DFT results

formula, space group, system, functional, remark, result
beta-Ga2O3, C2/m, "Li on Ga's site next to Ti on Ga's site, charge +1, spin 1, on the Ga site with 4 O at a mean 1.84 Å and the Ga site with 6 O at a mean 2.00 Å, about C1 symmetry, nucleus: Ti with 6 O at 1.75 to 2.21 Å, part of the defect, 4.55 Å from the atom with the most spin", PBEsol on HSE06 geometries, transition-metal guests' couplings missed their lab check, "isotropic HFCC of titanium-47 0.00 MHz; axial component of the ⁴⁷Ti hyperfine tensor, (A∥ − a_iso)/2 -0.06 MHz"
HfZrO4, Pc, "Al on Hf's site next to Ti on Hf's site, polar orthorhombic phase, Hf and Zr in alternate (001) planes, charge 0, spin 1/2, about C1 symmetry, nucleus: Ti with 7 O at 1.84 to 2.71 Å, part of the defect, 2.71 Å from the atom with the most spin", PBEsol on HSE06 geometries, "transition-metal guests' couplings missed their lab check; a lower, rearranged state exists", "isotropic HFCC of titanium-47 0.84 MHz; axial component of the ⁴⁷Ti hyperfine tensor, (A∥ − a_iso)/2 -0.06 MHz"
antiferrodistortive SrTiO3, -, "vanadium on the Ti site, charge 0, spin 1/2, about C1 symmetry, nucleus: Ti with 6 O at 1.87 to 2.05 Å, 3.87 Å from the atom with the most spin, mean of 2 alike", DD-PBE0 on HSE06 geometries, hardly checked against measurements for such a metal; some of the distortion may be the host's own, "isotropic HFCC of titanium-47 1.19 MHz; axial component of the ⁴⁷Ti hyperfine tensor, (A∥ − a_iso)/2 0.16 MHz"
rutile TiO2, #136, "F on the O site complexed with F on the O site, charge +1, spin 1/2, about C1 symmetry, nucleus: Ti with 6 O at 1.86 to 2.03 Å, 2.87 Å from the atom with the most spin", PBEsol on HSE06 geometries, "hardly checked against measurements for such a metal; this charge is never the stable one; much of the isotropic part may be the PAW potential's error; the orbital term is left out, and may be large", isotropic HFCC of titanium-47 3.72 MHz
monoclinic ZrO2, -, "Ti on the Zr site, charge -1, spin 1/2, about C1 symmetry, nucleus: Ti with 7 O at 2.03 to 2.34 Å, part of the defect and with the most spin", HSE, "transition-metal guests' couplings missed their lab check; much of the isotropic part may be the PAW potential's error; the orbital term is left out, and may be large", isotropic HFCC of titanium-47 43.3 MHz
ferroelectric orthorhombic HfO2, -, "Si on the Hf site complexed with Ti on the Hf site, charge +1, spin 1/2, about C1 symmetry, nucleus: Ti with 6 O at 1.84 to 2.24 Å, part of the defect, 5.13 Å from the atom with the most spin", r2SCAN on HSE06 geometries, "transition-metal guests' couplings missed their lab check; a lower, rearranged state exists; the electron may be partly the host's own; in a test radical the isotropic part was over 25% off the all-electron value", "isotropic HFCC of titanium-47 0.03 MHz; axial component of the ⁴⁷Ti hyperfine tensor, (A∥ − a_iso)/2 -0.04 MHz"
4H-SiC, #186, "Ti on the Si site complexed with the N interstitial, 4H polytype, charge 0, spin 1/2, on the quasi-cubic site of Si, about Cs symmetry, nucleus: Ti with 1 N at 1.92 Å and 4 C at 2.01 to 2.06 Å, part of the defect, 1.92 Å from the atom with the most spin", PBEsol on HSE06 geometries, transition-metal guests' couplings missed their lab check, "isotropic HFCC of titanium-47 3.18 MHz; axial component of the ⁴⁷Ti hyperfine tensor, (A∥ − a_iso)/2 0.85 MHz"
2H-AlN, -, "Ge on the Al site complexed with Ti on the Al site, charge +1, spin 1/2, about Cs symmetry, nucleus: Ti with 4 N at 1.95 to 2.11 Å, part of the defect and with the most spin", HSE, "transition-metal guests' couplings missed their lab check; much of the isotropic part may be the PAW potential's error; the orbital term is left out, and may be large", isotropic HFCC of titanium-47 37.5 MHz